{"compound": "clean Ru(0001) surface", "system": "bis(ethylcyclopentadienyl)ruthenium adsorbed on a full inhibitor layer of N,N-dimethylaniline (bound by PhNMe2 → C8H10N* + ½ H2; 1.9 per nm²), less one molecule per cell,, 1.57 nm² surface unit cell", "method": "transition-state theory on rev-vdW-DF2//r2SCAN+rVV10", "remark": "not checked against measurements; with estimated vibrations", "Arrhenius activation energy of molecular desorption (250 °C) [eV]": 0.76, "log10 of the rate constant of molecular desorption in s⁻¹ (150 °C)": 9.1, "log10 of the rate constant of molecular desorption in s⁻¹ (250 °C)": 10.9, "log10 of the rate constant of molecular desorption in s⁻¹ (350 °C)": 12.1}
{"compound": "H/Si(100)-(2×1) at one H per dimer atom", "system": "tetrakis(dimethylamido)molybdenum adsorbed, 1.18 nm² surface unit cell", "method": "transition-state theory on rev-vdW-DF2//r2SCAN+rVV10", "remark": "not checked against measurements; an electron probably moves on adsorption", "Arrhenius activation energy of molecular desorption (250 °C) [eV]": 0.59, "log10 of the rate constant of molecular desorption in s⁻¹ (150 °C)": 11.2, "log10 of the rate constant of molecular desorption in s⁻¹ (250 °C)": 12.6}
{"compound": "methylated amorphous SiO2 (a model of SiOCH), with 2.8 Si-CH3 and 1.4 OH per nm²", "system": "tricarbonyl(cycloheptatriene)molybdenum adsorbed, 1.45 nm² cell", "method": "transition-state theory on ωB97M-V//r2SCAN+rVV10", "remark": "not checked against measurements; one patch of a glass that a learned potential made; the slab may have a lower form", "Arrhenius activation energy of molecular desorption (250 °C) [eV]": 0.74, "log10 of the rate constant of molecular desorption in s⁻¹ (150 °C)": 9.7, "log10 of the rate constant of molecular desorption in s⁻¹ (250 °C)": 11.4, "log10 of the rate constant of molecular desorption in s⁻¹ (350 °C)": 12.5}
{"compound": "clean W(110) surface", "system": "HfI4 adsorbed, 1.13 nm² surface unit cell", "method": "transition-state theory on r2SCAN+rVV10", "Arrhenius activation energy of molecular desorption (250 °C) [eV]": 5.42, "log10 of the prefactor of molecular desorption in s⁻¹ (250 °C)": 18.0, "log10 of the rate constant of molecular desorption in s⁻¹ (150 °C)": -46.6, "log10 of the rate constant of molecular desorption in s⁻¹ (250 °C)": -34.3, "log10 of the rate constant of molecular desorption in s⁻¹ (350 °C)": -25.9, "log10 of the rate constant of molecular desorption in s⁻¹ (450 °C)": -19.9}
{"compound": "amorphous Al2O3 with 7.2 OH per 100 Å² of surface", "system": "tricarbonyl(cycloheptatriene)molybdenum adsorbed on a full inhibitor layer of acetylacetone (enol) (bound by Hacac + OH* → C5H7O2* + H2O; 3.6 per nm²), 1.11 nm² surface unit cell", "method": "transition-state theory on optB88-vdW//r2SCAN+rVV10", "remark": "not checked against measurements; one patch of a glass that a learned potential made; the slab has a lower form; with estimated vibrations", "Arrhenius activation energy of molecular desorption (250 °C) [eV]": 0.74, "log10 of the rate constant of molecular desorption in s⁻¹ (150 °C)": 9.1, "log10 of the rate constant of molecular desorption in s⁻¹ (250 °C)": 10.8, "log10 of the rate constant of molecular desorption in s⁻¹ (350 °C)": 12.0}
{"compound": "bare Mo(110)", "system": "Mo(CO)6 adsorbed on a full inhibitor layer of pivalic acid (bound by tBuCOOH → C5H9O* + O* + ½ H2; 2.6 per nm²), less one molecule per cell,, 1.54 nm² cell", "method": "transition-state theory on rev-vdW-DF2//r2SCAN+rVV10", "remark": "not checked against measurements; with estimated vibrations", "Arrhenius activation energy of molecular desorption (250 °C) [eV]": 0.80, "log10 of the rate constant of molecular desorption in s⁻¹ (150 °C)": 11.0, "log10 of the rate constant of molecular desorption in s⁻¹ (250 °C)": 12.9}
{"compound": "a-Si3N4 with an areal density of 4.3 per nm² for NH2 and 4.3 per nm² for NH", "system": "diethyl disulfide adsorbed, 1.16 nm² surface unit cell", "method": "transition-state theory on HSE06-D3(BJ)//r2SCAN+rVV10", "remark": "not checked against measurements; one patch of a glass that a learned potential made; the slab has a lower form", "Arrhenius activation energy of molecular desorption (250 °C) [eV]": 0.78, "log10 of the rate constant of molecular desorption in s⁻¹ (150 °C)": 7.7, "log10 of the rate constant of molecular desorption in s⁻¹ (250 °C)": 9.5, "log10 of the rate constant of molecular desorption in s⁻¹ (350 °C)": 10.7, "log10 of the rate constant of molecular desorption in s⁻¹ (450 °C)": 11.5}
{"compound": "clean TiN (100) facet", "system": "bis(ethylcyclopentadienyl)ruthenium adsorbed on a full inhibitor layer of trichloro(propyl)silane (bound by Si(nPr)Cl3 → SiC3H7Cl2* + Cl*; 1.7 per nm²), 1.78 nm² surface unit cell", "method": "transition-state theory on r2SCAN+rVV10", "remark": "not checked against measurements; with estimated vibrations", "Arrhenius activation energy of molecular desorption (250 °C) [eV]": 0.77, "log10 of the prefactor of molecular desorption in s⁻¹ (250 °C)": 18.2, "log10 of the rate constant of molecular desorption in s⁻¹ (150 °C)": 9.0, "log10 of the rate constant of molecular desorption in s⁻¹ (250 °C)": 10.8, "log10 of the rate constant of molecular desorption in s⁻¹ (350 °C)": 12.0}